PBE+D3(BJ) predicts that GeCrTe3 (R-3) (+1% biaxial strain in the (0001) plane) has a (0001) out-of-plane strain of -1.498 %.
PBE predicts that WMoN2 (P3m1) (-0.8% biaxial strain in the (0001) plane) has a (0001) out-of-plane strain of 0.449 %.
PBEsol gives NiAs-type MoN (P63/mmc) (+0.5% biaxial strain in the (0001) plane) a (0001) out-of-plane strain of -0.305 %.
PBEsol gives Sn4SiGe3 (P3m1) (+1.5% biaxial strain in the (0001) plane) a (0001) out-of-plane strain of -0.778 %.
rev-vdW-DF2 gives trigonal Sn2Si4C5Ge (P3m1, no. 156) (under biaxial strain of +2% in the (0001) plane) a (0001) out-of-plane strain of -0.344 %.
PBE+D3(BJ) predicts that CdI2-type MgBr2 (P-3m1, no. 164) (under biaxial strain of -0.5% in the (0001) plane) has a (0001) out-of-plane strain of 0.293 %.
PBE+D3(BJ) predicts that trigonal ordered WSe1.75Te0.25 (P3m1, no. 156) (under biaxial strain of -4.5% in the (0001) plane) has a (0001) out-of-plane strain of 1.856 %.
PBE predicts that trigonal Ni2RuMo3Si3 (P3m1, no. 156) (under biaxial strain of -0.5% in the (0001) plane) has a (0001) out-of-plane strain of 0.430 %.
PBE gives Ti2CN (R-3m) (-2% biaxial strain in the (0001) plane) a (0001) out-of-plane strain of 1.167 %.
PBEsol gives trigonal ordered ZnSe0.5Te0.5 (P3m1, no. 156) (under biaxial strain of +3% in the (0001) plane) a (0001) out-of-plane strain of -1.680 %.
PBE predicts that rhombohedral GaIn2ScO6 (R3, no. 146) (under biaxial strain of +1.2% in the (0001) plane) has a (0001) out-of-plane strain of -1.065 %.
PBE+D3(BJ) gives FePSe3 (R-3) (-1.5% biaxial strain in the (0001) plane) (remark: doubtful) a (0001) out-of-plane strain of 2.757 %.